Simulation summary

With BEEF-vdW, we obtain for Ag<sub>2</sub>CuNi<sub>4</sub>Co<sub>5</sub> in Cm, no. 8 (remark: doubtful: it includes the strain energy of another functional's geometry) a mixing energy relative to Co<sub>5</sub>Ni<sub>4</sub>Cu<sub>3</sub> and Co<sub>5</sub>Ni<sub>4</sub>Ag<sub>3</sub> in the Cm structure of 33.68 meV atom⁻¹.